Calculated properties

- monoclinic HfO2 [P21/c], Mg on Hf's site next to S on O's site, charge -1, spin 1/2, on the O site with 3 Hf at a mean 2.08 Å, about C1 symmetry, nucleus: Hf with 6 O at 2.04 to 2.23 Å and 1 S at 2.75 Å, 2.75 Å from the atom with the most spin: HSE (remark: this charge is never the stable one) Voronoi atomic spin population ρ 0.050 electrons, spin-up minus spin-down s occupation in the atom's PAW sphere 0.001 electrons, Np↑ − Np↓ in the atom's PAW sphere 0.003 electrons, atomic d spin population ρd (PAW sphere) 0.026 electrons